[HSE06 on r²SCAN+rVV10 geometries] Sr/Ta co-substituted Pca2₁ HfO2 (Sr on 6.25% of cation sites, Ta on 12.5% of cation sites), stress-free, one quasi-random Hf26Ta4Sr2O64 cell, uniform polarization reversal through the tetragonal structure (remark: not checked against measurements): polarisation switching barrier = 58.2 meV per formula unit
[r²SCAN on r²SCAN+rVV10 geometries] free-standing SnO2 in the rutile structure (P42/mnm, (110) slab, thickness = 6 cation layers), 2×1 cell, bare, doped with 1 Zn for Sn and 1 O vacancy per 43 Å² cell, dopants in the middle layers (remark: not checked against measurements): solution energy (taking up wurtzite ZnO and giving off rutile SnO2) = 2.283 eV per Zn, doping-induced change in vacuum-level offset (absolute value) = 0.00 eV